{"compound": "triclinic ordered In0.75Ga0.25P0.375As0.625", "space_group": "#1", "system": "neutral gallium on the phosphorus site (next to 2 Ga and 2 In), vs. pure elements, 32 atoms/cell", "method": "GGA-PBEsol", "formation energy E_f [eV]": 1.76}
{"compound": "Ga3Al4P4As3", "space_group": "R3m", "system": "neutral Ga vacancy (site 3 of 3), 42-atom cell, from the pure elements", "method": "MACE-MPA-0 (machine-learned potential)", "formation energy E_f [eV]": 2.79}
{"compound": "cubic LaCu4In", "space_group": "#216", "system": "neutral lanthanum-site vacancy, vs. pure elements, 24 atoms/cell", "method": "DFT-LDA", "remark": "doubtful: it includes the strain energy of another functional's geometry", "formation energy E_f [eV]": 2.61}
{"compound": "Ga4Al2As3Sb3", "space_group": "P3m1", "system": "neutral Al vacancy (next to 3 As and 1 Sb), 36-atom cell, from the pure elements", "method": "GGA-PBEsol", "remark": "doubtful", "formation energy E_f [eV]": 2.97}
{"compound": "tetragonal ZnNi2Se4", "space_group": "#141", "system": "neutral zinc-site vacancy, vs. pure elements, 28 atoms/cell", "method": "HSE", "remark": "doubtful: it includes the strain energy of another functional's geometry", "formation energy E_f [eV]": 0.95}
{"compound": "rhombohedral MgSnIn4Se8", "space_group": "#160", "system": "neutral magnesium on the indium site (4-fold site), vs. pure elements, 28 atoms/cell", "method": "r2SCAN+SOC", "remark": "doubtful: it includes the strain energy of another functional's geometry", "formation energy E_f [eV]": -1.71}
{"compound": "Nb2Mo2S7Se", "space_group": "Pm", "system": "neutral S vacancy (site 6 of 7), 24-atom cell, from the pure elements", "method": "r2SCAN+D3(BJ)", "formation energy E_f [eV]": 3.24}
{"compound": "monoclinic ordered In0.625Al0.375As", "space_group": "#8", "system": "neutral indium-site vacancy (site 4 of 5), vs. pure elements, 32 atoms/cell", "method": "GGA-PBEsol", "remark": "doubtful", "formation energy E_f [eV]": 3.32}
{"compound": "trigonal Cd3STe2", "space_group": "#156", "system": "neutral sulfur-site vacancy (site 1 of 2), vs. pure elements, 48 atoms/cell", "method": "PET-MAD-S 1.6 (machine-learned potential)", "formation energy E_f [eV]": 2.77}
{"compound": "monoclinic In6NP3As2", "space_group": "#8", "system": "neutral phosphorus-site vacancy (site 2 of 3), vs. pure elements, 36 atoms/cell", "method": "PET-OMat-S (machine-learned potential)", "formation energy E_f [eV]": 1.68}
{"compound": "trigonal ordered Ba0.5Ca0.5CuSi", "space_group": "#164", "system": "neutral calcium-site vacancy, vs. pure elements, 24 atoms/cell", "method": "PET-OMat-S (machine-learned potential)", "formation energy E_f [eV]": 3.63}
{"compound": "orthorhombic RuIrO4", "space_group": "#65", "system": "neutral interstitial carbon, vs. pure elements, 24 atoms/cell", "method": "HSE", "remark": "doubtful: it includes the strain energy of another functional's geometry", "formation energy E_f [eV]": 3.60}
{"compound": "orthorhombic ordered Si0.5Ge0.375Sn0.125", "space_group": "#35", "system": "neutral tin-site vacancy, vs. pure elements, 32 atoms/cell", "method": "SevenNet-0 (machine-learned potential)", "formation energy E_f [eV]": 1.63}
{"compound": "cubic Sr4TaTi3O12", "space_group": "#229", "system": "neutral strontium-site vacancy, vs. pure elements, 40 atoms/cell", "method": "BEEF-vdW", "remark": "doubtful: it includes the strain energy of another functional's geometry", "formation energy E_f [eV]": 3.45}
{"compound": "triclinic LiMnAsO5", "space_group": "#2", "system": "neutral lithium-site vacancy, vs. pure elements, 32 atoms/cell", "method": "r²SCAN", "formation energy E_f [eV]": 5.13}
{"compound": "triclinic GaAl6P3As4", "space_group": "#2", "system": "neutral aluminum-site vacancy (next to 3 As and 3 P), vs. pure elements, 28 atoms/cell", "method": "HSE", "remark": "doubtful: it includes the strain energy of another functional's geometry", "formation energy E_f [eV]": 1.99}